charge-compensated Y-doped tetragonal ZrO2 (P42/nmc) with Y on 6.25% of cation sites and vacancies on 1.56% of O sites, clamped to the polar phase's (111) plane at -3% biaxial strain, in its own lowest orientation, one quasi-random Zr30Y2O63 cell by r2SCAN+rVV10 (remark: the tetragonal cell is distorted, and is tetragonal only on average) => density ρ 6.061 g/cc, effective phonon frequency of the polar modes 227 cm^-1
the reaction SiHBr2* → SiBr2* + H* on Si-terminated NbSi2(10-12) by r2SCAN+rVV10//rev-vdW-DF2 (remark: not checked against measurements) => ΔE of reaction with adsorbates at infinite separation -0.34 eV
(111) surface of copper, initially bare, with 4.6 fluorine atoms added per square nanometer, recoil ejection of F from the surface, kick along the outward normal to the F atom, which has 3 F-Cu bonds to the surface and is outermost, 0.66 nm² cell at 0 K, one trajectory after a recoil of 4.279 eV by r2SCAN molecular dynamics (remark: the fragment may still share charge with the slab where its flight was stopped) => F kinetic energy perpendicular to the surface at 8.35 fs 3.53 eV, F kinetic energy perpendicular to the surface at 18.13 fs 2.36 eV, F kinetic energy perpendicular to the surface at 28.1 fs 1.58 eV, F kinetic energy perpendicular to the surface at 42.79 fs 1.10 eV
neutral P atom interacting with a neutral V atom in vacuum, lowest electronic state found, relative to the separate atoms by scalar-relativistic r2SCAN (remark: not checked against measurements; r2SCAN's free V atom has a configuration that isn't the lowest in CCSD(T)) => interaction energy ΔE_int at 0.8 Å 178.2 eV, interaction energy ΔE_int at 0.9 Å 108.0 eV, interaction energy ΔE_int at 1 Å 65.48 eV, interaction energy ΔE_int at 1.1 Å 40.61 eV, interaction energy ΔE_int at 1.2 Å 25.15 eV, interaction energy ΔE_int at 1.3 Å 15.45 eV
amorphous In-Ga-Zn oxide (In:Ga:Zn = 4:1:1), O atom (neighbours Zn at 1.98 Å (which has 5 O), In at 2.13 Å (4 O), In at 2.16 Å (6 O), In at 2.22 Å (6 O); 2.96 Å from the defect) at an O vacancy (charge 0; the missing O was bonded to 2 In, 1 Ga and 1 Zn; nearest metals Ga at 1.3 Å, In at 2.0 Å, In at 2.4 Å, Zn at 2.5 Å and In at 3.5 Å) by HSE06 ΔSCF on r2SCAN geometries (remark: not checked against measurements; a learned potential made the glass) => O 1s core-level shift (CLS) from the mean O binding energy in the pristine film 0.06 eV
the gas-phase dissociation Ga(SH)3 → Ga(SH)2 + SH by PBE0-D3(BJ)//ωB97X-D3(BJ) (remark: not checked against measurements) => BDE at 0 K 3.40 eV
the reaction Hf(CH3)2* → Hf(CH2)(CH3)* + H* on Hf/N-terminated HfN(100) by r2SCAN+rVV10//rev-vdW-DF2 (remark: this method puts whole depositions too far uphill; the program warned about an electronic state) => ΔE of reaction with adsorbates at infinite separation -0.13 eV
β-Si3N4(0001) with surface densities of 6.0 nm⁻² for NH2 and 6.0 nm⁻² for NH, band of the symmetric N-H stretch of NH2 bonded to Hf (one mode per cell) at the reacting site after the step N-HfCl3* + NH3 → N-HfCl2(NH2)* + HCl (earlier: HfCl4 binds at N-H and loses Cl as HCl), 1.5 nm² cell by DFT (PBEsol) (remark: not checked against measurements; the product may have lower forms; rough, from few k-points) => per-cell infrared absorption intensity summed over x and y in the surface plane 2.4 km/mol
ZrHfO4 (space group Pc), Sb_{Hf} defect, polar orthorhombic phase, Hf and Zr in alternate (001) planes, charge -1, atom: O with 2 Zr at 2.12 to 2.16 Å, 1 Hf at 2.20 Å and 1 Sb at 2.32 Å, 2.3 Å from the defect by HSE06 ΔSCF on r2SCAN geometries (remark: such values missed their lab check) => O 1s BE shift referenced to the same crystallographic site in the pristine host -0.58 eV, O 1s BE shift referenced to the mean over O sites in the pristine host -0.34 eV
pristine W(110), methoxo(methyl)bis(methylcyclopentadienyl)hafnium adsorbed on a full inhibitor layer of ethanol (bound by EtOH → C2H5O* + ½ H2; 6.7 per nm²), 1.48 nm² cell by transition-state theory on rev-vdW-DF2//r2SCAN+rVV10 (remark: not checked against measurements; with estimated vibrations) => log10(k_des/s⁻¹) for molecular desorption at 150 °C 12.4
otherwise clean Si(001)-2×1 under −3.0% in-plane strain, reaction H* + H* → H2(g) (recombinative desorption) at neighbouring atoms of two dimers in one row (Si-H and Si-H), 2.22 nm² cell by transition-state theory on rev-vdW-DF2//r2SCAN+rVV10 (remark: r2SCAN+rVV10 missed its lab check on barriers; a state with two lone dangling bonds may have a lower, spin-polarized form) => log10 of the rate constant in s⁻¹ at 400 °C 1.7, log10 of the rate constant in s⁻¹ at 600 °C 4.4, log10 of the rate constant in s⁻¹ at 800 °C 6.1, log10 of the rate constant in s⁻¹ at 1000 °C 7.2
F⁻ attack on a Si(OH)3-NHBH2 cluster representing SiBN with Si–N bond rupture in aqueous medium, 3 further explicit waters, etchant at 1 mol/L, associative path by ωB97M-V/SMD//B3LYP-D4 (remark: this method missed its lab check; ωB97M-V's Si-N barriers are far below those from measured etch rates) => gas-phase electronic component of the free-energy barrier at 25 °C -78.3 kJ mol⁻¹, implicit solvation term in ΔG‡ (25 °C) 101.8 kJ mol⁻¹, vibrational zero-point term in the activation Gibbs energy at T = 25 °C 11.5 kJ mol⁻¹, thermal contribution to the activation enthalpy (excluding zero-point energy) at 25 °C -5.6 kJ mol⁻¹, ΔG‡ − ΔH‡ at 25 °C (entropic term, −TΔS‡) 65.9 kJ mol⁻¹